Simulation summary

Q: What does DFT (r2SCAN) give for orthorhombic SrCuO₂?
A: The distance from Sr to its farthest first-shell neighbor is 2.671 Å.

Q: What does DFT (r2SCAN) give for Ag2 Ga2 La1 Sr1 in P-3m1 (uniaxial [11-20] strain of +2.4%, laterally clamped) (remark: doubtful: the k-mesh, or the interpolation on it, may be too coarse)?
A: The distance from Sr to its farthest first-shell neighbor is 4.068 Å.

Task: estimate the DFT (r2SCAN) result for O3 Sn1 Sr1 in Cmcm (under uniaxial strain of +1.6% in the [100] direction).
Answer: distance from Sr to its farthest first-shell neighbor 2.649 Å and average lateral strain -0.260 %

Q: What does hybrid DFT (HSE06) give for SrO2 in Immm (at 10 GPa)?
A: The distance from Sr to its farthest first-shell neighbor is 2.496 Å and the relative volume change is -9.511 %.

Q: What does DFT (r2SCAN) give for As2 Ba1 Mg1 Sr1 in Cmc2₁ (under 1 GPa pressure)?
A: The distance from Sr to its farthest first-shell neighbor is 3.338 Å and the relative volume change is -2.423 %.

Task: estimate the hybrid DFT (HSE06) result for BaSr2NiO4 in C2/c (at 7.5 GPa).
Answer: distance from Sr to its farthest first-shell neighbor 2.681 Å and relative volume change -7.387 %

Task: estimate the DFT (r2SCAN) result for ordered SrZr₀.₅Ti₀.₅O₃ in C2/m (+1.6% equibiaxial strain in (001)).
Answer: distance from Sr to its farthest first-shell neighbor 2.690 Å and strain perpendicular to the (001) plane -1.124 %

Q: What does hybrid DFT (HSE06) give for As1 Ca1 Mg1 P1 Sr1 in Cmc2₁ (under 0.5 GPa pressure)?
A: The distance from Sr to its farthest first-shell neighbor is 3.727 Å and the relative volume change is -1.093 %.

Task: estimate the DFT (r2SCAN) result for ordered Sr₀.₅Ca₀.₅O₂ in C2 (-3% equibiaxial strain in (001)).
Answer: distance from Sr to its farthest first-shell neighbor 2.575 Å and strain perpendicular to the (001) plane 2.806 %

Q: What does hybrid DFT (HSE06) give for ordered Ba₁.₅Sr₀.₅Ag₂Se₃ in Cm (-1.5% equibiaxial strain in (100))?
A: The distance from Sr to its farthest first-shell neighbor is 3.195 Å and the strain perpendicular to the (100) plane is 1.331 %.

Q: What does DFT (r2SCAN) give for Pb5 Sr1 Te6 in C2/m (+4.5% equibiaxial strain in (010))?
A: The distance from Sr to its farthest first-shell neighbor is 3.475 Å and the strain perpendicular to the (010) plane is -3.011 %.